When the reaction [C4H11O3Si]* + Mo(CO)6 → [C4H11O3Si]Mo(CO)5* + CO at a full inhibitor layer of butyltrihydroxysilane (bound by Si(nBu)(OH)3 + NH2* → SiC4H11O3* + NH3; 3.4 per nm²) on amorphous Si3N4 with 4.3 NH2 and 4.3 NH per nm² (1.16 nm² cell, gas at 10 Pa) is calculated with transition-state theory on optB88-vdW//r²SCAN+rVV10 (remark: not checked against measurements; from a constrained structure, not a true saddle; its edge-sharing tetrahedra may be unusually reactive; one patch of a glass that a learned potential made; the slab has a lower form; with estimated vibrations), the Arrhenius activation energy of the reaction from the adsorbed state at 250 °C is 1.71 eV, the log10 of the surface reaction rate constant relative to the adsorbed state, k in s⁻¹, T = 250 °C is -4.3 and the decadic logarithm of the reaction probability per incident molecule at 250 °C is -15.1.

We ran RPBE on r²SCAN+rVV10 geometries on one Au atom on free-standing pristine monolayer 1H-WSe$_2$, at 2% biaxial tension (remark: the same calculation in r2SCAN+rVV10 missed its lab check) and found that its maximum binding energy over all sites, relative to the free atom (positive = bound) is 0.26 eV and its ΔE$_{TS}$ for atom permeation, referenced to the gas-phase atom is 3.58 eV.

We ran RPBE on rescaled r²SCAN geometries on a free-standing (100) slab, 1.86 nm thick, of nickel monoaluminide (space group Pm$\bar{3}$m) (13 atomic layers, Al-terminated on both sides, T = 300 K, transport along [010]) (remark: not checked against measurements) and found that its width-normalized ballistic conductance is 24.1 G₀/nm, its area-normalized ballistic conductance is 0.984 ×10¹⁵ S/m², its ballistic conductance per unit area relative to bulk is 1.02 and its conductivity relative to bulk at the same constant relaxation time is 0.964.

When a Ga dangling bond back-bonded to three N atoms near the interface of SiO$_2$ on the polar faces of GaN (0.7 Å into the GaN from interface 1, the Ga face, (0001), of GaN against SiO2, total charge 0, reaction: Ga-H + HF → Ga-F + H2) is calculated with r2SCAN (remark: one path at one site in one model; the H2 is bound to the site; an end point may not be fully relaxed; more than one step, with one saddle converged; not checked against measurements), the E$_{TS}$ − E$_{IS}$ is 0.29 eV.

When a Si atom (in a molecule with no bond to the surface; bonded to 3 O and C) of intact adsorbed (3-aminopropyl)triethoxysilane on α-cristobalite SiO2(101) with 4.9 single silanols per nm² (coverage 0.61 per nm²) is calculated with r²SCAN+rVV10, the minimum Si–O bond length is 1.63 Å, the Si-O bond length (max) is 1.65 Å, the length of the Si–C bond is 1.86 Å and the height relative to the topmost heavy atom of the surface before adsorption is 3.0 Å.

We ran r2SCAN on an O atom (bonded to 2 In, 1 Ga and 1 Zn; 2.49 Å from the defect) at an O vacancy holding two H (charge 0; as two H on metals; the missing O was bonded to 2 In, 1 Ga and 1 Zn; nearest metals Ga at 2.1 Å, In at 2.2 Å, Zn at 2.3 Å, In at 2.5 Å and Zn at 3.2 Å) in amorphous InGaZnO4 (remark: such values missed their lab check; a learned potential made the glass) and found that its ¹⁷O quadrupolar coupling constant C_Q is -2.54 MHz and its electric field gradient asymmetry parameter is 0.37.

When the reaction [C5H4N]* + HfI4 → I* + [C5H4N]HfI3* at a full inhibitor layer of pyridine (bound by pyridine → C5H4N* + ½ H2; 4.7 per nm²), less one molecule per cell, on bare W(110) (1.48 nm² cell) is calculated with optB88-vdW//r²SCAN+rVV10 (remark: not checked against measurements), the reaction energy to the adsorbed products, relative to the separated reactants is -0.95 eV.

When a C atom (in C9H17N2Zr; bonded to 3 H and N; one of 4 alike) of the adsorbed product of the step O-H* + ZrCp(NMe2)3 → O-Zr(C5H5)(NMe2)2* + HNMe2 on hydroxylated (0001) surface of α-Al$_2$O$_3$ with a bridging OH density of 15.3 nm⁻² (at a coverage of 0.73/nm²) is calculated with PBEsol ΔSCF on r²SCAN+rVV10 geometries (remark: its lab check passed, but had no case like this; the product may have lower forms), the C 1s XPS binding energy referred to the vacuum level of the surface before adsorption and calibrated to a single measured peak is 289.32 eV.